DFT (LDA) run on Ru2CoNiSi8 (Cm) (remark: doubtful: it includes the strain energy of another functional's geometry) finished: energy of formation = -0.49 eV/atom
PET-MAD-S 1.6 (machine-learned potential) run on ZrTiSe₂Te₂, 2D form, ε_biax = +0.75% in plane (remark: without LO-TO splitting) finished: top optical phonon = 262 cm-1
GLLB-SC run on NaScHf2O6 (I-42m), at 8 GPa (remark: doubtful) finished: mean electron mass = 4.41 m_e
r2SCAN+D3(BJ) run on hexagonal close-packed La, +2.4% [112̄0] uniaxial strain finished: density of states within about 0.2 eV of the Fermi level = 1.839 states/eV per atom, mean Fermi velocity = 3.667 10⁵ m/s, uniaxial stress, positive in tension = 0.893 GPa
DFT (r2SCAN) run on Y2PCl3 (P4/mmm) finished: density of states within about 0.2 eV of the Fermi level = 0.165 states/eV per atom
DFT (PBEsol) run on Cu2ZnGeTe4 (I-4), +1.6% biaxial strain in the (001) plane, other dimensions held finished: energy relative to the unstrained cell = 5.155 meV/atom, mean in-plane stress, positive in tension = 1.853 GPa
MACE-MPA-0 (machine-learned potential) run on RuCoNi (C2/m) (remark: without LO-TO splitting) finished: top optical phonon = 263 cm-1
WC run on K₃GaP₂ (C2/c) finished: computed smallest direct gap = 1.410 eV
MACE-MPA-0+D3(BJ) (machine-learned potential) run on Pb2SnTiO6 (P4mm) finished: lowest optical phonon at the zone centre (negative if imaginary) = 22.27 cm⁻¹
DFT (PBE) run on Sn₂SSe₃, 2D form (remark: doubtful) finished: electron affinity = 5.13 eV
rSCAN run on ZrSnO4 (Pnc2), on the lattice of TiSnO4 finished: hole mass (harmonic mean over directions) = 2.134 m_e
HSE06@PBE run on Hg₂ZnS₃ (C2) finished: computed band gap = 2.50 eV
DFT (PBEsol) run on HfAgTeSe (R3m), P = 8 GPa finished: volume = 20.6 Å³/atom
DFT (PBEsol) run on LiMg14BiO16 (P4/mmm), +1% biaxial strain in the (001) plane finished: energy relative to the unstrained cell = 1.620 meV/atom, mean in-plane stress, positive in tension = 2.829 GPa
SevenNet-l3i5+D3(BJ) (machine-learned potential) run on Zr₂Se₃S (Cm) finished: lowest optical phonon at the zone centre (negative if imaginary) = 57.35 cm⁻¹
PBE+D3(BJ) run on SbSeI (Pnma), +2.4% (100) biaxial strain, out-of-plane dimension fixed finished: energy relative to the unstrained cell = 5.579 meV/atom, mean in-plane stress, positive in tension = 1.171 GPa
PET-MAD-S 1.6+D3(BJ) (machine-learned potential) run on In₈TeSSe₆ (Cm), (100)-plane biaxial strain: +1.6% finished: energy relative to the unstrained cell = 3.845 meV/atom, mean in-plane stress, positive in tension = 1.242 GPa
DFT (r2SCAN) run on GaAlNAs (P3m1) finished: volume = 16.5 Å³/atom
MACE-MPA-0 (machine-learned potential) run on BVSi2 (R3m) finished: energy of formation = 0.02 eV/atom
DFT (PBEsol) run on ZrO₂ (Pca2₁) (remark: doubtful) finished: mean electron mass = 1.82 m_e
DFT (PBEsol) run on Ge2CO6 (C2), +1.6% biaxial strain in the (001) plane finished: energy relative to the unstrained cell = 1.847 meV/atom, mean in-plane stress, positive in tension = 1.807 GPa
SevenNet-l3i5 (machine-learned potential) run on Ti₃SiO₄ (Imm2) finished: volume = 10.6 Å³/atom
MACE-MPA-0 (machine-learned potential) run on Nb2TiVO8 (Cm), -2.4% biaxial strain in the (001) plane, other dimensions held finished: energy relative to the unstrained cell = 16.67 meV/atom, mean in-plane stress, positive in tension = -8.771 GPa
DFT (LDA) run on Mo3S4Se2, sheet, -1% biaxial strain in its plane (remark: without LO-TO splitting) finished: top optical phonon = 462 cm-1